We ran PBEsol0 on Cu$_2$AlBSe$_4$ (Ama2) and found that its calculated E$_{gap}$ is 1.7 eV.
When Ag$_2$InF$_5$ (Cmcm) ((010) in-plane biaxial strain of -0.5%) is calculated with r2SCAN (remark: doubtful), the directionally averaged hole effective mass (harmonic mean) is 3.607 m_e.
We ran r2SCAN+D3(BJ) on C$_6$H$_8$N$_{10}$O$_{10}$ (P$\bar{1}$) (P = 3 GPa) and found that its m$_e$* is 3.93 m_e.
When I-Cu$_2$WS$_4$ is calculated with LDA, the cell volume per atom is 19 Å^3/atom.
When Mg$_3$PbH$_2$ (Cmcm) is calculated with r2SCAN+SOC, the cell volume per atom is 16 Å^3/atom.
When Au$_2$Al$_2$C$_3$ (R3m) is calculated with r2SCAN, the formation enthalpy is 0.8 eV/atom.
When Nb$_2$C (P$\bar{3}$m1) is calculated with MS1, the calculated E$_{gap}$ is 0.0 eV. In experiments on NbC0.5 (alloy, orthorhombic), the band gap is 0 eV (a metal, no gap).
When ZrMnSb (P4/nmm) is calculated with r2SCAN, the density is 7.811 g/cm^3, the mean nearest-neighbour distance is 2.656 Å, the unit-cell edge length a is 4.238 Å, the length of lattice vector c is 6.342 Å and the mean distance between the zirconium site and the 4 closest atoms is 2.719 Å.
We ran HSE06 on AlB$_3$N$_4$ (Amm2) and found that its m$_e$* is 0.61 m_e.
When AlGa$_6$As$_7$ (R3m) is calculated with PBEsol, the formation enthalpy is -0.3 eV/atom.
We ran LDA on Zr6FeZn5 (Immm) and found that its average DOS within approximately ±0.4 eV of the Fermi level is 0.645 states/eV per atom and its maximum site-projected spin moment is 0.000 Bohr magnetons.
We ran HSE06 on Ag$_2$Ni$_2$TeO$_6$ (C2/m) (remark: doubtful: it includes the strain energy of another functional's geometry) and found that its formation enthalpy is -0.9 eV/atom.
We ran r2SCAN-L on YGe$_2$ (P6/mmm) and found that its cell volume per atom is 22 Å^3/atom.
We ran PET-OMat-S (machine-learned potential) on MnFe8Co3Ni4 (P4mm) (remark: without LO-TO splitting) and found that its maximum zone-center phonon frequency (no LO-TO splitting) is 289 cm^-1.
We ran PBEsol on Sc$_2$Pt$_8$P (P4/mmm) (P = 3 GPa) and found that its cell volume per atom is 15 Å^3/atom.
When C$_6$H$_2$B$_2$F$_2$Se$_4$ (P$\bar{1}$) is calculated with r2SCAN+D3(BJ) (remark: doubtful), the m$_e$* is 1.17 m_e.
When ZrCo$_2$Al (Pm$\bar{3}$m) is calculated with r2SCAN (remark: doubtful), the cell volume per atom is 14 Å^3/atom.
We ran HSE06 on YAlCO (R$\bar{3}$m) and found that its calculated direct band gap is 1.978 eV and its directionally averaged hole effective mass (harmonic mean) is 0.392 m_e.
We ran HSE06 on AgBa$_2$Fe$_2$N$_3$ (Cc) and found that its mean distance between the silver site and the 2 closest atoms is 2.153 Å.
When CdMg$_4$O$_5$ (I4/mmm) is calculated with HSE06 (remark: doubtful: it includes the strain energy of another functional's geometry), the formation enthalpy is -2.4 eV/atom.
When GdMnSi (P4/nmm) ((100) in-plane biaxial strain of -0.5%) is calculated with r2SCAN, the average DOS within approximately ±0.2 eV of the Fermi level is 0.601 states/eV per atom, the spin polarization P close to the Fermi level is -26.93 % and the maximum site-projected spin moment is 6.931 Bohr magnetons.
When Ta$_4$SnC$_2$Te (P$\bar{6}$m2) is calculated with r2SCAN, the average DOS within approximately ±0.2 eV of the Fermi level is 0.406 states/eV per atom.
We ran r2SCAN on Ba$_3$SrNb$_2$O$_9$ (P$\bar{3}$m1) (applied [0001]–[11$\bar{2}$0] shear of +2.25%) and found that its calculated direct band gap is 3.467 eV.
When La$_2$Mo$_2$C$_3$ (C2/m) (+3% (100) biaxial strain, out-of-plane dimension fixed) is calculated with r2SCAN (remark: doubtful: the average over energy may be far from the value at the Fermi level itself, and can even change the other way), the average DOS within approximately ±0.2 eV of the Fermi level is 0.428 states/eV per atom.